Computed values

Hf2ZrSnO8 (P-42m) was studied in G0W0+BSE, where its real part of the complex refractive index at 589 nm with excitonic effects equals 2.298.

Within DFT-HSE06, the Si(C) defect (site 2 of 2) in HfNb₂Ti₃C₆ (hafnium niobium titanium carbide) (C2/m) (1 in 18) (remark: doubtful: it includes the strain energy of another functional's geometry) is found to have an energy of substitution of 3.36 eV.